- gas-phase reaction WCl2 → WCl + Cl: PBE0-D3(BJ) (remark: a ground state's spin is unsure) W-Cl bond distance to the departing ligand in the reactant complex 2.257 Å, total Wiberg-Mayer bond order to the leaving ligand 0.96, relaxed force constant of the bond that breaks 264 N/m, net Bader charge on the leaving group in the reactant -0.58 e, electronic dissociation energy to unrelaxed fragments 436 kJ mol⁻¹
- hydroxylated monoclinic HfO2(-111), with 2.3 terminal OH and 2.3 bridging OH per nm², C atom (bonded to H, 2 C and Hf; one of 5 alike) of intact adsorbed HfCp(NMe2)3, coverage 0.76 per nm²: r²SCAN on r²SCAN+rVV10 geometries ground-state Bader charge of C -0.18 e, Bader atomic charge q(C) in the core-hole final state, hole charge counted -1.29 e, change in adsorbate Bader electron population from the ground state to the core-hole state (overestimates electron transfer) 0.09, range of initial-state C 1s core-level shifts among like atoms (max − min) 0.25 eV
- gaseous AlMe(NH2)2, name: diamido(methyl)aluminium: CCSD(T)//ωB97X-D3(BJ) vertical ionization energy 9.37 eV
- the gas-phase dissociation SiH2(iPr) → SiH2 + iPr: PBE0-D3(BJ)//ωB97X-D3(BJ) (remark: not checked against measurements) energy required to break the bond at T = 0 K 2.54 eV